According to r²SCAN, the zirconium manganese phosphide Zr6MnP2 in P-62m has a heat of formation of -0.76 eV atom⁻¹. According to r2SCAN+rVV10, C3H7NO7Zn in P212121 has a heat of formation of -0.88 eV atom⁻¹. At the r²SCAN level, the potassium samarium erbium oxide K3Sm2ErO6 in C2/m shows a heat of formation of -2.96 eV atom⁻¹. According to r²SCAN, the strontium ruthenium iridium phosphide SrRuIrP2 in I-4m2 has a heat of formation of -1.02 eV atom⁻¹. At the r2SCAN+rVV10 level, the potassium neptunium plutonium selenide K3Np2PuSe6 in C2/m shows a heat of formation of -1.82 eV atom⁻¹. At the r²SCAN level, ordered Na0.5Li0.5TaS2 in P-3m1 shows a heat of formation of -1.41 eV atom⁻¹. At the r²SCAN level, intermetallic LaMg9Rh3 in C2/m shows a heat of formation of -0.29 eV atom⁻¹. According to r2SCAN+rVV10, ordered RbMg0.25Cd0.75Cl3 in Im-3m has a heat of formation of -1.93 eV atom⁻¹. According to r²SCAN, SrHfSiO5 in C2/c has a heat of formation of -3.46 eV atom⁻¹. According to r²SCAN, intermetallic Ca5Mg4 in I4/mmm has a heat of formation of -0.01 eV atom⁻¹. At the r²SCAN level, intermetallic MgHfCu2 in P4/mmm shows a heat of formation of -0.09 eV atom⁻¹. According to r²SCAN, La8RuZn2 in C2/m has a heat of formation of -0.18 eV atom⁻¹.